| compound | system | functional | remark | result |
|---|---|---|---|---|
| amorphous SiO2 with 4.1 OH per 100 Å² of surface | reaction O-H* + Ru(EtCp)(dmpd) → O-Ru(EtCp)* + Hdmpd (Ru(EtCp)(dmpd) = (2,4-dimethylpentadienyl)(ethylcyclopentadienyl)ruthenium) at a full inhibitor layer of acetic acid (bound by AcOH + OH* → C2H3O2* + H2O; 3.4 per nm²), 1.45 nm² surface unit cell | ωB97M-V//r2SCAN+rVV10 | not checked against measurements; crowded by its periodic images; from a constrained structure, not a true saddle; one patch of a glass that a learned potential made; the slab has a lower form | activation energy from the adsorbed state 1.88 eV |
| H-terminated Si(100)-(2×1) (one H per dimer atom) | etch step (*Si)2(*SiH)SnF + HF(g) → (*Si)(*SiH)SnF2 + *SiH (HF breaking the Sn-Si back bond; Sn in place of the reacting Si atom), 1.18 nm² supercell | RPBE//r2SCAN+rVV10 | r2SCAN+rVV10 missed its lab check on barriers | activation barrier relative to the adsorbed reactants 1.51 eV; relative TS energy (separated reactants = 0) 1.25 eV; ΔE‡_rev 0.97 eV |
| otherwise H-covered Si(001)-2×1 | reaction SiH3Cl(g) → SiH3* + Cl* (dissociative adsorption) at neighbouring atoms of two dimers in one row (bare Ge and bare Ge), 2.36 nm² cell | r2SCAN+rVV10 | this method missed its lab check on barriers | activation barrier relative to the adsorbed state 0.10 eV; saddle-point energy relative to the separated reactants -0.26 eV; backward reaction barrier 1.65 eV; effective energy barrier (largest climb from any state to any later state on the path) 0.10 eV |
| β-Si3N4(0001) with 6.0 OH/nm² and 6.0 NH/nm² | reaction O-H* + Hf(OiPr)4 → O-Hf(OiPr)3* + iPrOH (Hf(OiPr)4 = tetraisopropoxohafnium), 1.50 nm² surface unit cell | HSE06-D3(BJ)//r2SCAN+rVV10 | r2SCAN+rVV10 missed its lab check on barriers; the slab has a lower form | activation energy from the adsorbed state 0.40 eV; ETS − E(separated reactants) -1.26 eV |
| Ge(100)-(2×1), with one OH and one H on each dimer, and every OH on the same side of the row | reaction O-H* + AlCl3 → O-AlCl2* + HCl (first ligand exchange), 1.28 nm² cell | HSE06-D3(BJ)//r2SCAN+rVV10 | r2SCAN+rVV10 missed its lab check on barriers | activation barrier relative to the adsorbed state 0.95 eV; saddle-point energy relative to the separated reactants -1.48 eV; backward barrier from an intermediate 0.20 eV; overall energy barrier including desorption (largest rise from any state to a later one) 1.14 eV |
| bare Pt(111) | reaction RuCpEt(CO)2 → Ru(C5H5)Et(CO)* + CO* (RuCpEt(CO)2 = dicarbonyl(cyclopentadienyl)(ethyl)ruthenium), 1.07 nm² cell | rev-vdW-DF2//r2SCAN+rVV10 | r2SCAN+rVV10 missed its lab check on barriers; its electronic state is in doubt | activation energy from the adsorbed state 0.35 eV; ETS − E(separated reactants) -1.79 eV |